First-principles data

[HSE06 ΔSCF on r2SCAN+rVV10 geometries] clean hexagonal La₂O₃(0001), F atom (bonded to 3 La of the surface; F-surface La 2.45 to 2.60 Å; one of 2 alike) of reacted NF3 (split into NO (with O from the slab, on La and O) and 3 × F (on La)), coverage 0.83 per nm² (remark: its lab check passed, but had no case like this; other products may be lower; a little less sure, as it converged slowly): F 1s binding energy (referenced to the vacuum level of the adsorbate-free surface, calibrated to one measured line) = 688.03 eV
[PBEsol ΔSCF on r2SCAN+rVV10 geometries] hydroxylated m-ZrO₂(1̄11) at a bridging OH coverage of 4.5 nm⁻², F atom (bonded to C; one of 2 alike) of intact adsorbed CHF3, coverage 0.75 per nm² (remark: its lab check passed, but had no case like this): F 1s binding energy (referenced to the vacuum level of the adsorbate-free surface, calibrated to one measured line) = 693.61 eV
[PBEsol ΔSCF on r2SCAN+rVV10 geometries] clean β-Si₃N₄(0001) surface, F atom (bonded to C, and to Si of the surface) of intact adsorbed hexafluorobutadiene, coverage 0.67 per nm² (remark: its lab check passed, but had no case like this; the surface is metastable, as it has a lower form; at best metastable, as a reacted form is lower; less sure, as electrons probably drifted into a level that the hole pulls down): F 1s binding energy (referenced to the vacuum level of the adsorbate-free surface, calibrated to one measured line) = 695.26 eV
[r2SCAN ΔSCF on r2SCAN+rVV10 geometries] clean (001)-oriented monoclinic HfO₂ surface, F atom (bonded to C; F-C 1.43 Å; one of 2 alike) of intact adsorbed hexafluorobutadiene, coverage 0.95 per nm² (remark: its lab check passed, but had no case like this; the surface is metastable, as it has a lower form; at best metastable, as a reacted form is lower; a bond of the surface opens): F 1s binding energy (referenced to the vacuum level of the adsorbate-free surface, calibrated to one measured line) = 691.36 eV
[PBEsol ΔSCF on HSE06 geometries] SiO₂ on unstrained Si₀.₂₅Ge₀.₇₅(001), added F atom (bonded to 1 Ge at 1.75 Å; 1.0 Å into the amorphous SiO2 from the interface) at a Ge dangling bond (backed by two Ge and one Si) with added F (charge 0; 0.2 Å into the amorphous SiO2 from the interface) in a stack (remark: atoms' shifts narrowly missed their lab check; one small model of the interface; the alloy is an ordered stand-in): F 1s line position on the binding-energy scale (Si₀.₂₅Ge₀.₇₅ VBM at zero, calibrated to one measured line) = 684.37 eV
[r2SCAN ΔSCF on r2SCAN+rVV10 geometries] F/Si(100)-(2×1) (1 ML, one F per dimer atom), surface F atom (bonded to Si, and to Al of the adsorbate; 0.1 Å above the adsorbate-free surface's top heavy atom) beside intact adsorbed AlCl3, coverage 0.85 per nm² (remark: its lab check passed, but had no case like this; at best metastable, as a reacted form is lower): F 1s binding energy (referenced to the vacuum level of the adsorbate-free surface, calibrated to one measured line) = 693.48 eV
[r2SCAN ΔSCF on r2SCAN+rVV10 geometries] bare Pt(111) slab, F atom (bonded to Pt of the surface) of adsorbed atomic F, coverage 0.94 per nm² (remark: its lab check passed, but had no case like this): F 1s BE (vs. E_F, one-point calibration to experiment) = 681.34 eV
[PBEsol ΔSCF on r2SCAN+rVV10 geometries] bare W(110) slab, F atom (bonded to 2 W of the surface; one of 2 alike) of reacted CF3 (split into CF (on W) and 2 × F (on W)), coverage 0.88 per nm² (remark: its lab check passed, but had no case like this; other products may be lower): F 1s BE (vs. E_F, one-point calibration to experiment) = 684.56 eV
[PBEsol ΔSCF on r2SCAN+rVV10 geometries] clean α-Al₂O₃(0001) surface, F atom (bonded to C) of intact adsorbed CH2F2, coverage 0.73 per nm² (remark: its lab check passed, but had no case like this): F 1s binding energy (referenced to the vacuum level of the adsorbate-free surface, calibrated to one measured line) = 693.89 eV
[PBEsol ΔSCF on r2SCAN+rVV10 geometries] pristine Cu₂O(111), F atom (bonded to Cu of the surface) of reacted HF (split into F (on Cu) and H (on O)), coverage 0.81 per nm² (remark: its lab check passed, but had no case like this; another termination may be more stable; the surface is metastable, as it has a lower form; includes a rearrangement of the slab; other products may be lower): F 1s binding energy (referenced to the vacuum level of the adsorbate-free surface, calibrated to one measured line) = 688.13 eV
[r2SCAN ΔSCF] amorphous HfO2 between TiN(001) electrodes, added F atom (bonded to 1 Ti at 2.03 Å and 2 Hf at 2.10 to 2.24 Å; 1.7 Å into the amorphous HfO2 from the electrode's outer plane) at interstitial F (1.7 Å into the amorphous HfO2 from the electrode's outer plane) in a stack (remark: atoms' shifts narrowly missed their lab check; one small model of the interface; the stack has a lower, rebuilt form; includes a wider rearrangement of the stack; atoms move off their sites; the oxide's binding energies are probably too high): F 1s core-electron binding energy (CEBE) from the Fermi level, with one-line calibration to experiment = 686.42 eV
[r2SCAN ΔSCF on r2SCAN+rVV10 geometries] Ge(100)(2×1) with 0.5 ML SH and 0.5 ML H paired on each dimer, with SH confined to one side of the row, F atom (in F5W; bonded to W; F-W 1.88 Å; one of 4 alike) of the adsorbed product of the step S-H* + WF6 → S-WF5* + HF, coverage 0.78 per nm² (remark: its lab check passed, but had no case like this; the product may have lower forms; less sure, as electrons probably drifted into a level that the hole pulls down): F 1s binding energy (referenced to the vacuum level of the adsorbate-free surface, calibrated to one measured line) = 690.09 eV